[DFT (r2SCAN)] Ca2P2S6 (P21/c): total (electronic + ionic) dielectric constant = 10.1
[DFT (r2SCAN)] tetragonal tungstic oxide (P4/ncc): percentage lattice strain Δa/a at 1% volume dilatation = 0.33, percentage lattice strain Δc/c at 1% volume dilatation = 0.33
[HSE06 with spin–orbit coupling] Ni4Sb4Ti3 (I-42m), mobile electrons: maximum S²σ/τ at 300 K = 9.1 ×10¹⁰ W/(m K² s), maximum S²σ/τ at 600 K = 31 ×10¹⁰ W/(m K² s), maximum S²σ/τ at 900 K = 55 ×10¹⁰ W/(m K² s)
[DFT (r2SCAN)] Ag2Cu2TiS4 (I-42m): maximum phonon frequency = 445 cm^-1, frequency of the highest longitudinal optical (LO) mode at the Γ point = 445 cm^-1, phonon band centre = 192 cm^-1, Debye temp. (from avg. phonon frequency) = 369 K, largest gap in the vibrational density of states (VDOS) = 104 cm^-1, E_ZPE = 35.8 meV/atom
[r2SCAN+rVV10 and r2SCAN] AlGaMgSe3Te (P1) (remark: signs depend on the cell's orientation): piezoelectric polarisation per unit strain, e31 = 0.01 C/m2, piezoelectric polarisation per unit strain, e32 = -0.05 C/m2, piezoelectric polarisation per unit strain, e33 = 0.03 C/m2, piezoelectric polarisation per unit strain, e34 = -0.01 C/m2, piezoelectric polarisation per unit strain, e35 = 0.05 C/m2, piezoelectric polarisation per unit strain, e36 = -0.18 C/m2
[HSE06 with spin–orbit coupling] KAs4O6Br (P6/mmm), holes: maximum S²σ/τ at 300 K = 16 ×10¹⁰ W/(m K² s), maximum S²σ/τ at 600 K = 32 ×10¹⁰ W/(m K² s), maximum S²σ/τ at 900 K = 39 ×10¹⁰ W/(m K² s)
[DFT (r2SCAN)] AuBiYb (P63mc): root-mean-square Fermi velocity = 0.32 ×10⁶ m/s, total density of states at E_F (spin up + spin down) = 0.29 per eV per atom, electron-phonon coupling strength = 0.27, transport EPC parameter = 0.27, phonon energy at which the cumulative transport electron-phonon coupling reaches half its total = 5.1 meV, median phonon energy weighted by contribution to the resistivity at 77 K = 4.8 meV
[DFT (r2SCAN)] Ag2Pt3O8 (C2/m): DOS(E_F) (with SOC) = 0.28 per eV per atom